The N(O)–N(O) pair in InGaZnO4 in P2/m (Ga and Zn ordered in rows, charge +3, C1 symmetry, atom: one of the defect's two N, with 1 N and 1 In as neighbours) was studied in r2SCAN meta-GGA (remark: further local modes may be missing), where its N–N–In bond angle equals 120 degrees.